| compound | symmetry | method | remark | surface formation energy [J m-2] |
|---|---|---|---|---|
| (10-12)-oriented ThS2 surface | P6_3/mmc, #194 | r²SCAN+rVV10 | perhaps lowered by a distortion | 0.21 |
| (310)-oriented Pa4Ge3 surface | I-43d, #220 | GGA-PBEsol | - | 1.50 |